Simulation summary

Task: estimate the DD-RSH-CAM result for B at an interstitial site in BiSbTe₃ (P2/m) (chemically ordered alloy) (remark: an unsure finite-size correction; a charge may not be stable; a lower state may be missing; spin-orbit coupling matters here, and is left out; this method missed its lab check).
Answer: transition level (3+/+) above E_v 0.16 eV and transition level (3+/+) below E_c 0.31 eV

Q: What does DD-PBE0 on r²SCAN geometries give for an interstitial Sn in PSG, P/Si = 0.125 (lowest-energy site per supercell, averaged over supercells) (remark: not checked against measurements; the glass is a bond-switching model; charge or spin leaves the guest in some cells)?
A: The triple donor level (3+/2+) above E_v is 1.49 eV.

Q: What does DFT-HSE06 give for single Pt adatom on a freestanding 1T-SnSe₂ monolayer (remark: the adatom has sunk in, nearly as a split interstitial; such values missed their lab check)?
A: The double donor level (2+/+) above E_v is 0.30 eV, the double donor level (2+/+) below E_c is 1.22 eV, the ε(+2/+1) vs. vacuum is -6.28 eV, the donor level (+/0) above E_v is 0.60 eV, the donor level (+/0) below E_c is 0.93 eV and the ε(+1/0) vs. vacuum is -5.98 eV.

Task: estimate the DFT-HSE06 result for Mn on Al's site in rhombohedral LaAlO3 (R-3c) (net spin 3 μB at charge +1 and 4 μB at charge 0).
Answer: donor level (+/0) above E_v 2.54 eV and donor level (+/0) below E_c 2.93 eV

Q: What does DFT-HSE06 give for the complex formed by substitutional Ge on the Ga site and substitutional Fe on the Ga site in β-Ga₂O₃ (most stable configuration of each charge state) (remark: its two charges lie on unlike sites or axes; not checked against measurements)?
A: The donor level (+/0) above E_v is 3.29 eV, the pressure derivative of the (+1/0) level position above the valence-band maximum is 18 meV/GPa and the pressure coefficient of the depth of the (+1/0) charge transition level below the conduction band edge is 28 meV/GPa.

Q: What does DFT-r2SCAN give for the complex formed by a vacant N site and substitutional Hf on the Si site in beta-Si₃N₄ (most stable configuration of each charge state) (remark: not checked against measurements)?
A: The acceptor level (0/-) above E_v is 2.40 eV, the pressure derivative of the (0/-1) level position above the valence-band maximum is 13 meV/GPa and the pressure coefficient of the depth of the (0/-1) charge transition level below the conduction band edge is 1 meV/GPa.

Q: What does DD-r²SCAN give for substitutional Ru on the Ti site in rutile TiO₂ (N↑ − N↓ equivalent to 3 μB at q = +1 and 2 μB at q = 0, higher-lying local minimum at q = +1) (remark: depends on the cell's size)?
A: The donor level (+/0) above E_v is 1.71 eV and the donor level (+/0) below E_c is 1.77 eV.

Q: What does DFT-HSE06 give for Si on Hf's site in HfZrO4 (Pc) (net spin 1 μB at charge +1 and 0 μB at charge 0) (remark: it has rearranged away from the named sites)?
A: The donor level (+/0) above E_v is 1.04 eV and the donor level (+/0) below E_c is 4.58 eV.